Calculated properties

r2SCAN predicts that LuGe7Te2(0001) (space group P-3m1, trigonal) has a surface energy of 0.04 J m-2.
r2SCAN gives SnAl2MgN4(001) (space group Pmn2_1, orthorhombic) (remark: may be polar) a surface energy of 2.24 J m-2.
r2SCAN gives InPt(21-30) (space group P6_3/mmc, hexagonal) a surface energy of 1.11 J m-2.
r2SCAN gives Al4Zn2Au3Pd3(01-13) (space group P-3m1, trigonal) a surface energy of 1.11 J m-2.
r2SCAN gives the (010) surface of Ni4TlPb4Bi8 (space group P21) (no spin) a surface energy of 0.16 J m-2.
r2SCAN gives the (100) surface of Na14Cd3Sb4O20 (space group P-1) (remark: may be polar) a surface energy of 0.83 J m-2.
r2SCAN gives GaZn3Mg8Se12(1-20) (space group P1, triclinic) (remark: may be polar) a surface energy of 0.47 J m-2.
r2SCAN gives Al4Zn3Zr(112) (space group P4/mmm, tetragonal) a surface energy of 1.06 J m-2.
r2SCAN+U predicts that CoCuO2(203) (space group P4_2/mmc, tetragonal) has a surface energy of 1.15 J m-2.
r2SCAN predicts that SnHgCu2SeS3(001) (space group Cm, monoclinic) has a surface energy of 0.32 J m-2.
r2SCAN+U+rVV10 predicts that the (021) surface of CuSeO4 (space group Pnma) has a surface energy of 0.66 J m-2.
r2SCAN+rVV10 gives Ga2InOs(210) (space group Pmn2_1, orthorhombic) a surface energy of 1.75 J m-2.
r2SCAN gives Be2BPN4(120) (space group P2_1/c, monoclinic) a surface energy of 1.44 J m-2.
r2SCAN predicts that CoFeMn(010) (space group P2_1/m, monoclinic) has a surface energy of 2.27 J m-2.
r2SCAN gives PtMnSi(112) (space group Pnma, orthorhombic) a surface energy of 1.34 J m-2.
r2SCAN predicts that the (110) surface of CsGaS2-mC64 (space group C2/c) has a surface energy of 0.34 J m-2.
r2SCAN gives In2PtCa(130) (space group Cmcm, orthorhombic) a surface energy of 0.87 J m-2.
r2SCAN predicts that Ca4Al6O14(010) (space group Fmm2, orthorhombic) (remark: may be polar) has a surface energy of 1.56 J m-2.
r2SCAN predicts that the (011) surface of LiMnPd14S16 (space group Cm) has a surface energy of 0.81 J m-2.
r2SCAN gives Al4Hg3Li6SiS14(10-10) (space group P3, trigonal) a surface energy of 0.46 J m-2.
r2SCAN+rVV10 gives Ni3Na2Ge5(010) (space group Ibam, orthorhombic) (spin-unpolarized) a surface energy of 0.98 J m-2.
r2SCAN predicts that the (010) surface of Na2Cr2O7 (space group P-1) (no spin) has a surface energy of 0.22 J m-2.
r2SCAN gives Ta3C(0001) (space group R-3m, rhombohedral) a surface energy of 2.97 J m-2.
r2SCAN predicts that NbGaBa2O6(11-20) (space group P-3m1, trigonal) has a surface energy of 1.00 J m-2.
r2SCAN predicts that Y2NaOF5(01-11) (space group P3m1, trigonal) (remark: perhaps lowered by a distortion) has a surface energy of 0.62 J m-2.
r2SCAN gives MoTa7PdLa7O32(10-1) (space group P1, triclinic) a surface energy of 1.05 J m-2.
PBEsol gives the (111) surface of TaNbB2 (space group Amm2) a surface energy of 3.45 J m-2.
r2SCAN+U+rVV10 gives the (0001) surface of K2Cu3SnO6 (space group P-3m1) a surface energy of 0.37 J m-2.
r2SCAN gives Nb7Li6O14(0001) (space group P6_3/m, hexagonal) a surface energy of 0.96 J m-2.
r2SCAN+rVV10 gives CaBa2B2N4(001) (space group C2/m, monoclinic) (remark: may be polar) a surface energy of 0.85 J m-2.
r2SCAN predicts that Pd6ZrNa(201) (space group P4/mmm, tetragonal) has a surface energy of 1.34 J m-2.
r2SCAN+rVV10 predicts that famatinite Cu3SbS4(111) (space group I-42m, tetragonal) has a surface energy of 0.50 J m-2.